Simulation summary

## cubic ZrO2 (Fm-3m), at 12 GPa
DFT-PBEsol results
lowest optical phonon at the zone centre (negative if imaginary): 292.9 cm⁻¹

## monoclinic ScCu2GaO4 (P2/m), constrained to the ScCu2InO4 lattice
DFT-PBE results
lowest optical phonon at the zone centre (negative if imaginary): 56.94 cm⁻¹

## rhombohedral ordered Cd0.5Hg0.5S0.5Se0.5 (R3m), uniaxially strained by -0.5% along [0001]
MACE-MPA-0 (machine-learned potential) results
lowest optical phonon at the zone centre (negative if imaginary): 25.91 cm⁻¹

## monoclinic scandium tantalate (P21/c)
DFT-PBEsol results
lowest optical phonon at the zone centre (negative if imaginary): 79.34 cm⁻¹

## rhombohedral ordered Hg0.5Zn0.5S (R3m)
Stillinger-Weber (force field) results
lowest optical phonon at the zone centre (negative if imaginary): 74.75 cm⁻¹

## orthorhombic SiWO4 (Cmmm)
DFT-PBEsol results
lowest optical phonon at the zone centre (negative if imaginary): 134.6 cm⁻¹

## rhombohedral ordered Mg0.5Zn0.5SnO3 (R3)
MACE-MPA-0+D3(BJ) (machine-learned potential) results
lowest optical phonon at the zone centre (negative if imaginary): 123.1 cm⁻¹

## Si2N2O (Cmc21), +2% uniaxial strain along [100], other dimensions held
PET-MAD-S 1.6+D3(BJ) (machine-learned potential) results
lowest optical phonon at the zone centre (negative if imaginary): 184.2 cm⁻¹

## trigonal Na2PdGeO4 (P-3m1)
PET-OMat-S (machine-learned potential) results
lowest optical phonon at the zone centre (negative if imaginary): -85.13 cm⁻¹

## tetragonal ordered Sr0.5Ca0.5 (P4/mmm)
DFT-PBEsol results
lowest optical phonon at the zone centre (negative if imaginary): 109.0 cm⁻¹

## CoAgAl2 (P4/mmm), -1.2% biaxial strain in the (001) plane
PET-OMat-S (machine-learned potential) results
lowest optical phonon at the zone centre (negative if imaginary): 80.53 cm⁻¹

## demicheleite-(I) (bismuth sulfide iodide)
PBE+D3(BJ) results
lowest optical phonon at the zone centre (negative if imaginary): 26.35 cm⁻¹
mean electronic relative permittivity: 10.41
long-wavelength refractive index (mean over directions): 3.226

## NaLi2F3 (Immm)
DFT-PBE results
remark: doubtful
lowest optical phonon at the zone centre (negative if imaginary): -89.33 cm⁻¹

## Al2AsSb (P-4m2)
DFT-PBE results
lowest optical phonon at the zone centre (negative if imaginary): 78.82 cm⁻¹

## hexagonal tungsten dinitride (P63/mmc)
DFT-PBE results
lowest optical phonon at the zone centre (negative if imaginary): 120.9 cm⁻¹
mean electronic relative permittivity: 14.13
long-wavelength refractive index (mean over directions): 3.759

## hexagonal ordered Ti2In0.5Al0.5N (P-6m2)
PET-OMAD-S (machine-learned potential) results
lowest optical phonon at the zone centre (negative if imaginary): 76.20 cm⁻¹

## fluorite-type cobalt disilicide (Fm-3m), -0.5% (111) biaxial strain
DFT (LDA) results
lowest optical phonon at the zone centre (negative if imaginary): 349.5 cm⁻¹

## alpha-Ti (P63/mmc), +3.6% shear strain between [0001] and [1-100]
PET-MAD-S 1.6 (machine-learned potential) results
lowest optical phonon at the zone centre (negative if imaginary): 116.2 cm⁻¹

## trigonal Al3As2Sb (P3m1)
DFT-PBEsol results
lowest optical phonon at the zone centre (negative if imaginary): 50.64 cm⁻¹

## AuCu3-type ThSn3 (Pm-3m), (001) in-plane biaxial strain of -3%, no out-of-plane cell relaxation
DFT-r2SCAN results
lowest optical phonon at the zone centre (negative if imaginary): 77.66 cm⁻¹

## sphalerite zinc(II) selenide, +3% (001) biaxial strain
DFT-PBEsol results
lowest optical phonon at the zone centre (negative if imaginary): 198.8 cm⁻¹

## hexagonal Co3Cu (P-6m2)
EAM (force field) results
lowest optical phonon at the zone centre (negative if imaginary): 88.38 cm⁻¹

## PbZnSSe (P3m1)
DFT-PBEsol results
lowest optical phonon at the zone centre (negative if imaginary): 25.21 cm⁻¹
mean electronic relative permittivity: 8.206

## tetragonal lithium hydroxide (P4/nmm), uniaxially strained by -0.8% along [110]
PBE+D3(BJ) results
lowest optical phonon at the zone centre (negative if imaginary): 287.7 cm⁻¹
mean electronic relative permittivity: 2.373
long-wavelength refractive index (mean over directions): 1.541
expt.: unstrained LiOH (P4/nmm): refractive index 1.464

## PbZnS2 (P3m1), on the lattice of HgZnS2
DFT-PBE results
lowest optical phonon at the zone centre (negative if imaginary): -25.86 cm⁻¹

## wurtzite AlN (P63mc)
DFT-PBEsol results
lowest optical phonon at the zone centre (negative if imaginary): 235.7 cm⁻¹

## monoclinic CuSbI4 (P2/m)
MACE-MPA-0+D3(BJ) (machine-learned potential) results
lowest optical phonon at the zone centre (negative if imaginary): -63.79 cm⁻¹

## orthorhombic ordered Mg0.5Zn0.5O (Pmc21), uniaxial ε_[100] = +3%, ε⊥ = 0
PET-MAD-S 1.6 (machine-learned potential) results
lowest optical phonon at the zone centre (negative if imaginary): 104.5 cm⁻¹

## cubic PtIn2 (Fm-3m)
DFT-PBEsol results
lowest optical phonon at the zone centre (negative if imaginary): 137.4 cm⁻¹

## cubic perovskite BTO
DFT-PBEsol results
lowest optical phonon at the zone centre (negative if imaginary): -179.8 cm⁻¹

## Sn7C (P-43m), -1.5% biaxial strain in the (001) plane
DFT-PBE results
lowest optical phonon at the zone centre (negative if imaginary): 35.63 cm⁻¹

## tetragonal lithium indium oxide
DFT-PBEsol results
lowest optical phonon at the zone centre (negative if imaginary): 127.5 cm⁻¹